Simulation summary

formula	symmetry	theory	elastic stiffness c13 [GPa]	elastic stiffness c33 [GPa]	elastic stiffness c44 [GPa]	VRH Poisson's ratio	aggregate compressional wave velocity VP [km/s]	aggregate shear-wave velocity VS [km/s]
LiLaSn2O6	R3	DFT (PBEsol)	88.06	204.9	64.10	0.293	5.862	3.169